Computed values

the reaction Al(CH3CH(CH2)CH3)3* → Al(CH3CH(CH2)CH3)2* + CH3CH(CH2)CH3* on Al/Ni-terminated NiAl(110) precovered with 6.1 Cl per nm², 1.64 nm² cell | rev-vdW-DF2 (remark: this method missed its lab check on clean surfaces' barriers; the layer rearranges into a higher form than its reference, and a lower one may exist; an adsorbed state may be short-lived; it may split as it lands; the saddle has no imaginary mode on a rigid slab; the search may have missed a lower arrangement of the layer; the saddle is mainly another motion than the bond's breaking) | Ea from the adsorbed reactant: 0.31 eV
clean monoclinic HfO2(-111) surface, N atom (bonded to 2 C and Sn; one of 2 alike) of intact adsorbed Sn(NMe2)4, surface concentration Γ = 0.76 nm⁻² | PBEsol ΔSCF on r²SCAN+rVV10 geometries (remark: not checked against measurements) | N 1s CLS w.r.t. N coordinated to 2 C and 1 Sn in a free Sn(NMe2)4 molecule: -0.93 eV
bare Ge(100), with buckled dimers (p(2×2)), C atom (bonded to 2 C and O) of intact adsorbed hexafluoroacetylacetone (enol), coverage 0.78 per nm² | r²SCAN ΔSCF on r²SCAN+rVV10 geometries (remark: not checked against measurements) | initial-state part of the C 1s shift (relative to C bonded to O and 2 C in gaseous Hhfac, 1.23, 1.43 and 1.54 Å from its heavy neighbours): -1.32 eV
Ni3Si in Pm-3m, interstitial Zn | r²SCAN (remark: not checked against measurements; it pushes an atom of Ni off its site) | dissolution energy of Zn, referenced to bulk Zn: 3.93 eV
clean Ta-terminated θ-TaN(0001), ordered monolayer of the amine C4H11N (R-NH2 → RNH2*, R = butyl), surface density 4.48 molecules per nm², 1 in each cell | rev-vdW-DF2 (remark: this kind of calculation missed its lab check; such tilts were far too large) | chain tilt angle from the surface normal: 17 deg
low-density amorphous SiO2 with a single Rh interstitial, charge +2, Fermi level at the gap centre, ⟨lowest-energy site⟩ averaged over the simulation cells | r²SCAN (remark: not checked against measurements; the glass is a bond-switching model) | heat of solution relative to bulk Rh: 6.54 eV | dissolution energy with respect to a free Rh atom: 1.13 eV
amorphous InGaZnO4 capped with amorphous SiO2, added W atom (bonded to 6 O at 1.82 to 2.49 Å; 6.0 Å into the amorphous InGaZnO4 from the interface) at W on Ga's site with added H (charge +3; spin moment 1 μB; 6.8 Å into the amorphous InGaZnO4 from the interface) in a stack | HSE06 ΔSCF (remark: atoms' shifts narrowly missed their lab check; one small model of the interface; the mean of any spin-split line; includes a wider rearrangement of the stack; an unsure alignment) | XPS binding energy of W 4f7/2 from the valence-band edge of amorphous InGaZnO4, with single-line calibration to experiment: 32.85 eV
wurtzite AlN in P63mc, Li on Al's site next to Mg on Al's site, charge 0, spin 3/2, about Cs symmetry, nucleus: Mg with 4 N at 2.00 to 2.08 Å, part of the defect, 2.08 Å from the atom with the most spin | r²SCAN on HSE06 geometries (remark: the isotropic part lacks core polarization) | ²⁵Mg Fermi contact term a_iso: 1.16 MHz | ²⁵Mg axial hyperfine parameter b (A∥ = a + 2b): -0.45 MHz
Ge–Ge bond scission by OH⁻ in water for the germanium model cluster Ge(OH)2F–GeH3, explicit solvation by 3 further H2O, 1 mol dm⁻³ etchant, by an associative mechanism | r²SCAN-D4/SMD//B3LYP-D4 (remark: this method missed its lab check; ωB97M-V's barriers for Ge and SiGe are far above those from measured etch rates) | ΔG‡ at 25 °C (maximum rise in G from the reactants or any prior minimum): 87.9 kJ mol⁻¹ | log₁₀(k_TST/s⁻¹) per bond (25 °C, [etchant] = 1 M): -2.6
initially bare amorphous InGaZnO4, then with 7.7 HF per nm² added, recoil ejection of InF from the surface, E_recoil = 8.361 eV applied to InF as a whole along the outward surface normal, 3 In-O and 2 In-F surface bonds, In 1.80 Å below the topmost atom, 1.16 nm² cell, 0 K, single trajectory, desorbing fragment = kicked atoms and any ligands dragged along, minus those lost | r²SCAN molecular dynamics (remark: may be off, as the trajectory didn't conserve energy well; a learned potential made the glass) | spin moment integrated in the departing fragment's atomic spheres at 238.3 fs: 0.00 Bohr magnetons | spin moment integrated in the departing fragment's atomic spheres at 301.3 fs: 0.00 Bohr magnetons | spin moment integrated in the departing fragment's atomic spheres at 395.8 fs: 0.00 Bohr magnetons
α-cristobalite SiO2(101) with 4.9 single silanols per nm², band of the symmetric C-H stretch of CH2 bonded to two C (mixed with the C-H stretch of CH2 bonded to two C; one mode per cell) at the reacting site after the step O-H* + Ir(MeCp)(chd) → O-Ir(chd)* + MeCpH (chd = 1,3-cyclohexadiene), 1.6 nm² cell | PBEsol (remark: the product may have lower forms) | bond length averaged over the stretching bonds: 1.107 Å
polar Pca2₁ phase of Hf0.5Zr0.5O2 with 6.25 cat.% Sc and H on 3.12% of anion sites, mechanically free, single Hf15Zr15Sc2O62H2 SQS, monodomain, long axis as 1, polarization as 3, sign of P taken from the fluorite reference | r²SCAN (remark: not checked against measurements) | e33 piezoelectric coefficient: -1.20 C m⁻² | e31 piezoelectric coefficient: -1.71 C m⁻² | e32 piezoelectric coefficient: -1.57 C m⁻² | e15 piezoelectric coefficient: -0.28 C m⁻² | e24 piezoelectric coefficient: 0.59 C m⁻²
wurtzite Al0.75Sc0.25N:O with 6.25% anion-site substitution and 2.08% of cation sites vacant for charge compensation, (0001)-oriented film at -1% epitaxial strain, biaxial, one Al35Sc12N45O3 special quasirandom structure, uniform switching through the hexagonal layered (h-BN-type) phase | LDA (remark: not checked against measurements) | polarisation switching barrier: 308.9 meV per formula unit | ΔE(reversed − initial), same dopant site occupancy: 9.4 meV per formula unit
interstitial Rh in amorphous La2O3, net charge +1, mean of per-cell minimum-energy sites | r²SCAN (remark: a learned potential made the glass) | Bader partial charge of rhodium: 0.43 e | M_tot: 0.0 Bohr magnetons
oxygen vacancy near the interface of silicon (001) with HfO2, 1.1 Å from the upper (001) face of Si, interface 1, into amorphous HfO2 | HISS (remark: one site in one model; shallow levels aren't counted) | q for all EF within the Si band gap: 0.00 e
amorphous Ga-Zn-O with Ga:Zn = 2:1, Zn atom (bonded to 4 O at 1.90 to 2.09 Å), defect-free, melt-quenched sample 4 | HSE06 on r²SCAN geometries (remark: such values missed their lab check; a learned potential made the glass) | QCC C_Q for Zn-67: -21.6 MHz
amorphous In-Ga-O with In:Ga = 1:5, O atom (bonded to 1 In and 2 Ga; 3.41 Å from the defect) at an O vacancy (charge 0; the missing O was bonded to 1 In and 2 Ga; nearest metals Ga at 1.5 Å, Ga at 1.7 Å, In at 2.2 Å, Ga at 3.5 Å and Ga at 3.6 Å) | HSE06 on r²SCAN geometries (remark: such values missed their lab check; a learned potential made the glass) | ¹⁷O C_Q: 4.43 MHz
gaseous RhClI2 | PW6B95-D3(BJ)//ωB97X-D3(BJ) (remark: a ground state's spin is unsure) | ΔEST (triplet minus singlet): 6.0 kJ mol⁻¹
diamond (carbon), nitrogen on a lattice site complexed with beryllium on a lattice site, charge +1, spin 1, about C3v symmetry, nucleus: C with 4 C at 1.54 Å, 3.8 Å from the atom with the most spin, mean of 6 alike | r²SCAN on HSE06 geometries | local spin population from Voronoi analysis: 0.010 electrons
the reaction AlF2I* → AlFI* + F* on Al-terminated D023-ZrAl3(110) | RPBE//rev-vdW-DF2 | Ea from the adsorbed reactant: 0.45 eV | transition-state energy referenced to the vapor-phase reactant: -1.26 eV
product complex of the gas-phase ligand exchange Ta((CH3)3CN)(N(CH3)2)3 + SiH2I2 → Ta((CH3)3CN)(N(CH3)2)2I + SiH2IN(CH3)2, singlet state | ωB97M-V//ωB97X-D3(BJ) (remark: not checked against measurements) | ΔH_298 with respect to the isolated reactants: -155.4 kJ mol⁻¹
GaAs (gallium arsenide), interstitial hydrogen atom complexed with an oxygen substitutional on arsenic, charge +2, Cs symmetry, local vibrational mode: the highest of 5, mainly a stretch of O-H | r²SCAN | proportion of the vibrational mode's kinetic energy localised on the hydrogen of the defect: 0.94 | proportion of the vibrational mode's kinetic energy localised on the oxygen of the defect: 0.06 | vibration angle of the defect's H atom from a ⟨110⟩ direction: 17 deg
rutile GeO2 in P42/mnm, Os on Ge's site, in its lowest form at each charge | r²SCAN (remark: the supercell may bias an open shell's anisotropy; not checked against measurements) | lowest eigenvalue of the elastic dipole tensor in charge state 0 (positive for lattice expansion): 4.6 eV | median of the three elastic dipole tensor eigenvalues for the defect with charge 0 (positive when the crystal tends to expand): 8.8 eV | largest eigenvalue of the defect force-dipole tensor at charge 0 (positive when the defect expands the lattice): 15.6 eV
single O2 molecule in an interstitial position in amorphous 3:1 In-Ga oxide, next to a void, where at charge 0 it settles as molecular O2 in the triplet state, both O atoms lacking bonds to metal cations | HSE06 (relaxed in HSE06) (remark: a learned potential made the glass; not checked against measurements, and a related check on crystals missed; one site in one model) | effective correlation energy U: 0.22 eV